beta-HgS in F-43m, Re at the Hg position, sublattice concentration 1/16 by rSCAN (remark: doubtful: it includes the strain energy of another functional's geometry) → ΔE_sub 1.7 eV